Calculations on the (110) surface of Sc4PS4 (I4/m) (5.8 Å film) with HSE06 hybrid DFT (remark: doubtful: it includes the strain energy of another functional's geometry) yield a surface energy of 1.1 J/m².

With r2SCAN meta-GGA, we obtain for the (100) surface of RuCrO4 (Cmmm) (12.6 Å film) (remark: doubtful) a surface energy of 1.2 J/m².